r2SCAN+rVV10 predicts that the (10-10) surface of Rb2LiRhBr6 (space group P-3m1) (18.9 Å film) has a calculated smallest direct gap of 1.703 eV.